First-principles data

- α-cristobalite SiO2(101) surface with 4.9 single silanol groups per nm², C atom (in C16H41HfN4; bonded to 2 H, N and C; one of 8 alike) of reacted Hf(NEt2)4 (turned into C16H41HfN4 (with H from the slab, on O)), surface coverage 0.61 nm⁻²: PBEsol ΔSCF on r2SCAN+rVV10 geometries (remark: not checked against measurements; other products may be lower) core-level C 1s binding-energy shift (relative to C bonded to 2 H, N and C in gaseous Hf(NEt2)4, a mean over 8 such atoms) -0.31 eV